Computed values

compound; symmetry; system; functional; result
clinopyroxene SrCoGe₂O₆; -; -; HSE06; theoretical least direct gap 3.51 eV
monoclinic SmNi₂Sn₂; P2₁/m, No. 11; (001) facet, spin polarization neglected; r²SCAN; surface energy 1.29 J/m²